Calculated properties

monoclinic Ni7Co2Fe3 in C2, no. 5, +2% (001) biaxial strain | PBEsol | DOS within ~0.4 eV of E_F: 0.858 states/eV per atom | spin polarization ratio near the Fermi energy: -52.51 % | max. atomic spin moment m_s: 2.793 Bohr magnetons | E_strain: 11.71 meV per atom | average of the two in-plane principal stresses (tension taken as positive): 8.439 GPa
monoclinic PtTiO4 in P2/m, no. 10 | r2SCAN+D3(BJ) | V/N: 10.7 Å3/atom
CdSnZn2O4 in P2/m | r2SCAN | average distance from the Cd site to its 6 nearest neighbors: 2.399 Å
CaPr2Sc2O7 in I4/mmm | PBEsol | total magnetic moment per atom: 0.33 μB/atom